Computed values

| Compound | Space group | System | Theory | Remark | Result | experiment |
|---|---|---|---|---|---|---|
| SnGeSSe | R3m | (11-20) surface, 8.0 Å film | DFT-LDA | - | E_vac − E_VBM 4.91 eV | - |
| orthorhombic SiCO4 | C222_1 | N(O) (site 1 of 2), 6.25% N-doped | GGA-PBE | - | unit cell dimension a 6.382 Å; cell length b 6.373 Å; unit cell dimension c 6.286 Å; mean separation between the doped site and its nearest neighbour (NN) 1.419 Å; lattice volume change on a per-atom basis 0.640 % | - |
| rhombohedral Sb2ScFeO6 | R3m | - | HSE06 hybrid DFT | not the ground state | largest local spin magnetic moment μ_spin 4.209 Bohr magnetons | - |
| SrAl4 | I4/mmm | Ba substituting for Sr, 1 in 5 | WC | doubtful: it includes the strain energy of another functional's geometry | substitution energy E_sub -0.11 eV | - |
| beta-Si3N4 | - | - | HSE06@PBE | - | theoretical bandgap energy 5.78 eV | Si3N4 (amorphous): band gap 5.0 eV (approximate value) |
| tetragonal Ta5As4 | I4/m | V(Ta)⁰ (12-fold site), 27-atom cell, As-rich growth conditions | PET-MAD-S 1.6 (machine-learned potential) | - | E_f 1.09 eV | - |
| rutile IrO2 | - | (100) facet, film thickness 6.8 Å | BLYP | - | electronic density of states near the Fermi level (within about 0.2 eV) 0.828 states/eV per atom | - |
| tetragonal Ge2SiN4 | I-42d | In(Si), 1 in every 4 substituted | LAK | - | cell spin magnetic moment 1 Bohr magnetons; largest local spin magnetic moment μ_spin 0.092 Bohr magnetons | - |
| C54 TiSi2 | - | - | DFT-LDA | - | electronic density of states near the Fermi level (within about 0.2 eV) 0.376 states/eV per atom | - |
| L11 NiCu | R-3m | - | GGA-PBEsol | - | electronic density of states near the Fermi level (within about 0.2 eV) 0.858 states/eV per atom; ⟨vF⟩ 3.489 10⁵ m/s | - |
| monoclinic MoW2Si4Ge2 | C2 | (001) facet, film thickness 13.4 Å | GGA-PBEsol | doubtful: it includes the strain energy of another functional's geometry | surface formation energy 1.76 J/m^2 | - |
| orthorhombic ZnMgO2 | Ama2 | (100) facet, film thickness 4.9 Å | MACE-MPA-0 (machine-learned potential) | - | surface formation energy 1.32 J/m^2 | - |
| rocksalt TiN | Fm-3m | (001) facet, film thickness 18.9 Å | r2SCAN meta-GGA | - | electronic density of states near the Fermi level (within about 0.2 eV) 0.395 states/eV per atom | - |
| bcc W | - | (110) facet, film thickness 6.7 Å | rev-vdW-DF2 | - | surface formation energy 3.74 J/m^2 | W (Im-3m): mean surface energy 2.765 J/m² |
| ZrO2 | Pca21 | (100) surface, 5.3 Å film | PW91 | doubtful: it includes the strain energy of another functional's geometry | surface formation energy 1.03 J/m^2 | ZrO2 (monoclinic, P21/c): mean surface energy 2.9 J/m² (surface enthalpy, hydrated surface, averaged over facets, calorimetry on nanoparticles) |
| hexagonal GaSc6Te2 | P-62m | - | GGA-PBE | - | theoretical bandgap energy 0.00 eV | - |